{"formula": "baddeleyite (ZrO2)", "case": "pair made of the H interstitial and substitutional Ca on the Zr site, in its lowest form at each charge", "xc": "HSE06 hybrid DFT", "remark": "the pair may not be bound; it may have changed its form; not checked against measurements", "transition level above the valence band top at -2% biaxial strain in the (001) plane (-1/-3) [eV]": 4.548}